Calculated properties

Crystal; Space group; Case; Theory; Remark; d_min(In-N) at the In core [Å]; Maximum In–N bond length at the In core [Å]; Smallest In-In bond distance at the In core [Å]; Largest In–In bond distance at the In core [Å]
InN; No. 186; Frank–Shockley partial, (0001) stacking fault bounded by 1/6⟨2-203⟩ partials running along ⟨11-20⟩, minimum-energy core found, arrayed dipoles with a core-to-core spacing of 15 Å; r2SCAN meta-GGA; "not checked against measurements; the cell has little or no gap, so it may not be converged"; 2.10; 2.32; 2.62; 2.78